Crystal & Space group & Case & Functional & Remark & Result \\
\hline
pristine Mo(110) & - & reaction MoCl5 → MoCl5* (between the inhibitors) at a full inhibitor layer of butylamine (bound by BuNH2 → C4H10N* + ½ H2; 5.9 per nm²), less one molecule per cell,, 10 Pa gas pressure, 1.54 nm² cell & transition-state theory on optB88-vdW//r2SCAN+rVV10 & not checked against measurements; from a constrained structure, not a true saddle; the adsorbed precursor is ionized, so this holds only at about one per cell; the top may be a constrained point on the way into the layer; with estimated vibrations & log10 of the rate constant of the reaction from the adsorbed state in s⁻¹ (400 °C) 6.3 \\
slab of GaN(0001) passivated with OH on ¾ of its uppermost Ga atoms and H$_{2}$O on the remaining ¼, at an added HCl coverage of 1.0 per nm² & - & 1.05 nm² surface cell & r2SCAN+rVV10 & the polar slab has an unscreened field; the starting surface has a lower form & highest occupied level of the slab's upper half (relative to vacuum) -6.93 eV; lowest unoccupied level of the slab's upper half (relative to vacuum) -3.43 eV \\
gaseous HfClBr2 & - & name: dibromochlorohafnium & ωB97X-D3(BJ) & - & Hirshfeld charge on the Hf atom 0.51 e; Hirshfeld charge on the Cl atom -0.19 e; Hirshfeld charge on each Br atom -0.16 e; Hirshfeld spin population on the Hf atom 0.95; Hirshfeld spin population on the Cl atom 0.02; Hirshfeld spin population on each Br atom 0.02 \\
amorphous silicon nitride with 20 at.% incorporated H (SiN:H, simulated as Si$_{44}$N$_{62}$H$_{26}$) & - & one Kr atom, diffusion bottleneck in one simulation cell, ring of 8 Si + 8 N, center 1.32 Å from the nearest unperturbed host atom, closest contact d(Kr–H) = 2.33 Å & r2SCAN on r2SCAN+rVV10 geometries & not checked against measurements; the glass is a bond-switching model & barrier to permeation (highest point of the easiest path through the glass, relative to the free gas) 3.97 eV; barrier to diffusion (highest point of the easiest path through the glass, relative to the lowest site) 3.18 eV \\
reaction Al(N(CH3)2)2(iPr-amd)* → Al(N(CH3)2)(iPr-amd)* + N(CH3)2* on Al/Ni-terminated NiAl(110) & - & iPr-amd: N,N'-diisopropylacetamidinate & rev-vdW-DF2 & this method missed its lab check & activation barrier from the adsorbed reactant 0.31 eV; energy of the transition state relative to the gas-phase reactant -1.68 eV \\
vapor-phase conversion of Fe(CO)$_{4}$ into FeH$_{2}$(CO)$_{4}$ via H$_{2}$ oxidative addition & - & - & ωB97M-V//ωB97X-D3(BJ) & - & Eckart tunneling factor at the highest transition state (100 °C, singlet path) 1; Eckart tunneling factor at the highest transition state (200 °C, singlet path) 1; Eckart tunneling factor at the highest transition state (300 °C, singlet path) 1; Eckart tunneling factor at the highest transition state (400 °C, singlet path) 1 \\
bare Mo(110) as against amorphous SiO$_{2}$ with 4.1 × 10¹⁴ OH/cm² & - & initial uptake of tetrakis(dimethylamido)molybdenum after the inhibitor acetic acid (100 Pa; a full layer wherever it stays), precursor pressure of 10 Pa & transition-state theory on rev-vdW-DF2//r2SCAN+rVV10 (no better than guessing on published processes) & this method missed its lab check on sticking probabilities; first steps on ideal surfaces, not a film's selectivity; one patch of a glass that a learned potential made; the limits are for a further step that takes 1 s or no time; the slab has a lower form; this approach missed its lab check on selectivity; uptake on SiO2 is rough & lower limit of log10 of the uptake rate on Mo(110) over that on SiO2 (150 °C) -0.1; upper limit of log10 of the uptake rate on Mo(110) over that on SiO2 (150 °C) 3.6 \\
monoclinic HfO$_{2}$ & No. 14 & Ta at an interstitial site (Ta$_{i}$), N↑ − N↓ equivalent to 0 μB at q = +5 and 1 μB at q = +4 & r²SCAN & the same atoms are lower as another defect; an unsure charge correction; the host also self-traps holes; such barriers missed their lab check, and real ones can be far lower & classical capture barrier from the configuration-coordinate curves (hole capture at charge +4) 0.12 eV; Marcus capture barrier (hole capture at charge +4) 0.11 eV \\